Calculations on the gas-phase dissociation GaCl3(PH3) → GaCl3 + PH3 with B2GP-PLYP-D3(BJ)//ωB97X-D3(BJ) (remark: not checked against measurements) yield a bond dissociation energy at 0 K of 0.77 eV.
With HSE06, we obtain for an Ir interstitial defect in hexagonal GaN (net spin 0 μB at charge +3 and 1 μB at charge +2, in a metastable form at charge +2) (remark: one charge is never the lowest (negative U); the carrier changes its orbital on the way; such barriers missed their lab check, and real ones can be far lower) a Marcus barrier for electron capture in charge state +3 of 0.05 eV, an Eb,p (classical, CC diagram, q = +2 before capture) of 0.08 eV and a ΔEb for h⁺ capture (Marcus), initial charge state +2 of 0.09 eV.